First-principles data

3C-SiC (space group F-43m), Ga on C's site, charge +2, 3 unpaired electrons, no free-carrier scattering, 1e20 defects/cm³, 300 K, relaxation-time approximation; HSE06 (partly with r²SCAN force constants) + T-matrix and Boltzmann transport (remark: the same calculation in r2SCAN missed its lab check on dopants that give free carriers; the defect's scattering is probably a little low; leaves out scattering by the defect's spin or reorientation; may not be converged in the phonon mesh; from a small supercell, whose images affect the defect strongly); phonon frequency at 50% cumulative lattice thermal conductivity: 2.1 THz; phonon mean free path (MFP) at which cumulative κ reaches 50% of the total: 2100 nm